a-Ga-Zn-O (cation ratio Ga:Zn = 2:1), Ga atom (bonded to 4 O at 1.85 to 1.89 Å), defect-free, melt-quenched sample 6
functional: HSE06 on r2SCAN geometries
remark: such values missed their lab check; a learned potential made the glass
⁷¹Ga C_Q: 13.0 MHz

amorphous In-Ga oxide (In:Ga = 2:1), Ga atom (bonded to 6 O; 2.55 Å from the defect) at interstitial H (charge -1; as a hydroxyl; nearest metals Ga at 2.6 Å, In at 2.7 Å, In at 2.7 Å, In at 2.8 Å and Ga at 3.0 Å)
functional: r2SCAN meta-GGA
remark: such values missed their lab check; a learned potential made the glass; it may ionize in a larger cell; metals trap two of the electrons, and in HSE06 such forms are almost never as stable as charge +1; the sign means little, as η is near 1
⁷¹Ga C_Q: 20.0 MHz
electric field gradient asymmetry parameter: 0.91

a-Ga-Zn-O (cation ratio Ga:Zn = 5:1), Ga atom (bonded to 4 O; 2.55 Å from the defect) at an O vacancy holding one H (charge +1; as H on metal; the missing O was bonded to 3 Ga; nearest metals Ga at 1.7 Å, Ga at 2.7 Å, Ga at 2.8 Å, Ga at 3.1 Å and Ga at 3.4 Å)
functional: HSE06 on r2SCAN geometries
remark: such values missed their lab check; a learned potential made the glass; the sign means little, as η is near 1
⁷¹Ga C_Q: -20.7 MHz

amorphous In-Ga-Zn oxide (In:Ga:Zn = 1:4:1), Ga atom (with a share of the trapped electrons; neighbours O at 1.96, 2.04, 2.07 and 2.17 Å; nearest metal Ga at 2.87 Å; 1.81 Å from the defect) at an O vacancy holding one H (charge -1; as H on metal; the missing O was bonded to 1 In and 2 Ga; nearest metals In at 1.8 Å, Ga at 1.8 Å, Ga at 2.4 Å, Ga at 3.2 Å and Ga at 3.3 Å)
functional: r2SCAN meta-GGA
remark: such values missed their lab check; a learned potential made the glass; metals trap two of the electrons, and in HSE06 such forms are almost never as stable as charge +1
⁷¹Ga C_Q: -8.0 MHz
electric field gradient asymmetry parameter: 0.58

amorphous InGaZnO_x (In/Ga/Zn molar ratio 3/2/1), Ga atom (bonded to 4 O; 2.67 Å from the defect) at an O vacancy (charge +2; the missing O was bonded to 1 In and 2 Ga; nearest metals In at 1.9 Å, Ga at 2.2 Å, Ga at 2.7 Å, Ga at 3.4 Å and Ga at 3.5 Å)
functional: r2SCAN meta-GGA
remark: such values missed their lab check; a learned potential made the glass; includes a lasting rearrangement of the glass; the sign means little, as η is near 1
⁷¹Ga C_Q: 17.1 MHz
electric field gradient asymmetry parameter: 0.99

amorphous In-Ga-Zn oxide (In:Ga:Zn = 2:1:1), Ga atom (bonded to 4 O; 2.87 Å from the defect) at an O vacancy with one H 2.9 Å away (charge -1; as H on metal; the missing O was bonded to 2 In, 1 Ga and 1 Zn; the metals nearest to the vacant site are Ga at 1.6 Å, In at 1.9 Å, Zn at 2.3 Å, In at 2.3 Å and Zn at 3.0 Å)
functional: HSE06 on r2SCAN geometries
remark: such values missed their lab check; a learned potential made the glass; it may ionize in a larger cell; metals trap two of the electrons, and in HSE06 such forms are almost never as stable as charge +1; the sign means little, as η is near 1
⁷¹Ga C_Q: -16.3 MHz

a-In-Ga-O (cation ratio In:Ga = 1:2), Ga atom (bonded to 6 O at 1.89 to 2.25 Å), defect-free, melt-quenched sample 3
functional: HSE06 on r2SCAN geometries
remark: such values missed their lab check; a learned potential made the glass
⁷¹Ga C_Q: 18.7 MHz

amorphous In-Ga oxide (In:Ga = 1:5), Ga atom (bonded to 5 O; 3.96 Å from the defect) at an O vacancy holding one H (charge -1; as H on metal; the missing O was bonded to 1 In and 2 Ga; nearest metals In at 1.9 Å, Ga at 2.0 Å, Ga at 2.8 Å, Ga at 3.5 Å and Ga at 3.6 Å)
functional: HSE06 on r2SCAN geometries
remark: such values missed their lab check; a learned potential made the glass; it may ionize in a larger cell; metals trap two of the electrons, and in HSE06 such forms are almost never as stable as charge +1
⁷¹Ga C_Q: 13.5 MHz

a-Ga-Zn-O (cation ratio Ga:Zn = 1:5), Ga atom (with a share of the trapped electrons; neighbours O at 1.91, 1.94 and 1.95 Å; nearest metal Zn at 2.42 Å; 1.6 Å from the defect) at an O vacancy with one H 2.8 Å away (charge -1; as H on metal; the missing O was bonded to 1 Ga and 2 Zn; the metals nearest to the vacant site are Zn at 1.5 Å, Ga at 1.6 Å, Zn at 1.9 Å, Zn at 3.2 Å and Zn at 3.5 Å)
functional: LAK on r2SCAN geometries
remark: such values missed their lab check; a learned potential made the glass; metals trap two of the electrons, and in HSE06 such forms are almost never as stable as charge +1
⁷¹Ga C_Q: 24.8 MHz
electric field gradient asymmetry parameter: 0.82

amorphous InGaZnO4 of low density (5.24 g/cm³), Ga atom (bonded to 3 O and 1 H; to 4 O without the defect; 1.43 Å from the defect) at an O vacancy with one H 2.1 Å away (charge -1; as H on metal; the missing O was bonded to 2 Ga and 1 Zn; the metals nearest to the vacant site are Ga at 1.4 Å, Ga at 1.4 Å, Zn at 1.9 Å, Ga at 3.8 Å and In at 3.8 Å)
functional: r2SCAN meta-GGA
remark: such values missed their lab check; a learned potential made the glass; metals trap two of the electrons, and in HSE06 such forms are almost never as stable as charge +1
⁷¹Ga C_Q: -10.9 MHz
electric field gradient asymmetry parameter: 0.21

amorphous In-Ga-Zn oxide (In:Ga:Zn = 2:3:1), Ga atom (bonded to 4 O; 3.86 Å from the defect) at an O vacancy holding one H (charge -1; as H on metal; the missing O was bonded to 1 In and 2 Ga; nearest metals In at 1.8 Å, Ga at 1.8 Å, Ga at 2.4 Å, Zn at 2.8 Å and In at 2.9 Å)
functional: HSE06 on r2SCAN geometries
remark: such values missed their lab check; a learned potential made the glass; metals trap two of the electrons, and in HSE06 such forms are almost never as stable as charge +1
⁷¹Ga C_Q: 13.5 MHz

a-Ga-Zn-O (cation ratio Ga:Zn = 1:1), Ga atom (bonded to 4 O at 1.80 to 1.88 Å), defect-free, melt-quenched sample 3
functional: HSE06 on r2SCAN geometries
remark: such values missed their lab check; a learned potential made the glass
⁷¹Ga C_Q: 14.8 MHz

amorphous InGaZnO_x (In/Ga/Zn molar ratio 1/3/2), Ga atom (bonded to 4 O; 3.60 Å from the defect) at an O vacancy holding one H (charge -1; as H on metal; the missing O was bonded to 2 Ga and 1 Zn; nearest metals Ga at 1.6 Å, Zn at 1.7 Å, Ga at 1.9 Å, Ga at 2.9 Å and Zn at 3.4 Å)
functional: r2SCAN meta-GGA
remark: such values missed their lab check; a learned potential made the glass; it may ionize in a larger cell; metals trap two of the electrons, and in HSE06 such forms are almost never as stable as charge +1
⁷¹Ga C_Q: 18.8 MHz
electric field gradient asymmetry parameter: 0.53

amorphous In-Ga-Zn oxide (In:Ga:Zn = 1:2:1), Ga atom (bonded to 4 O; 3.78 Å from the defect) at interstitial H (charge +1; as a hydroxyl; nearest metals Ga at 2.4 Å, Ga at 2.4 Å, Zn at 2.6 Å, Zn at 2.7 Å and In at 2.8 Å)
functional: r2SCAN meta-GGA
remark: such values missed their lab check; a learned potential made the glass
⁷¹Ga C_Q: 12.0 MHz
electric field gradient asymmetry parameter: 0.84

a-Ga-Zn-O (cation ratio Ga:Zn = 1:2), Ga atom (neighbours O at 1.85, 1.87 and 1.91 Å; H at 1.58 Å; nearest metal Zn at 2.96 Å; 1.58 Å from the defect) at an O vacancy holding two H (charge +2; as one H on metal and a hydroxyl; the missing O was bonded to 1 Ga and 3 Zn; nearest metals Ga at 1.7 Å, Zn at 2.3 Å, Zn at 2.8 Å, Zn at 3.0 Å and Zn at 3.4 Å)
functional: HSE06 on r2SCAN geometries
remark: such values missed their lab check; a learned potential made the glass
⁷¹Ga C_Q: -19.0 MHz
electric field gradient asymmetry parameter: 0.78

amorphous Ga2O3, Ga atom (bonded to 5 O at 1.86 to 2.13 Å), defect-free, quenched sample 8
functional: HSE06 on r2SCAN geometries
remark: such values missed their lab check; a learned potential made the glass
⁷¹Ga C_Q: -19.5 MHz

amorphous In-Ga-Zn oxide (In:Ga:Zn = 1:1:4), Ga atom (bonded to 4 O; 3.60 Å from the defect) at an O vacancy (charge 0; the missing O was bonded to 2 In and 2 Zn; nearest metals In at 1.5 Å, Zn at 1.8 Å, Zn at 2.2 Å, Ga at 3.0 Å and In at 3.1 Å)
functional: LAK on r2SCAN geometries
remark: such values missed their lab check; a learned potential made the glass
⁷¹Ga C_Q: -26.0 MHz

amorphous InGaZnO_x (In/Ga/Zn molar ratio 1/1/2), Ga atom (bonded to 4 O; 2.33 Å from the defect) at interstitial H (charge -1; as a hydroxyl; nearest metals Ga at 2.3 Å, Ga at 2.4 Å, In at 2.8 Å, In at 2.8 Å and Zn at 2.9 Å)
functional: LAK on r2SCAN geometries
remark: such values missed their lab check; a learned potential made the glass; it may ionize in a larger cell; metals trap two of the electrons, and in HSE06 such forms are almost never as stable as charge +1; includes a lasting rearrangement of the glass
⁷¹Ga C_Q: -10.4 MHz

amorphous InGaZnO_x (In/Ga/Zn molar ratio 4/1/1), Ga atom (bonded to 4 O at 1.80 to 1.89 Å), defect-free, melt-quenched sample 6
functional: HSE06 on r2SCAN geometries
remark: such values missed their lab check; a learned potential made the glass
⁷¹Ga C_Q: 22.7 MHz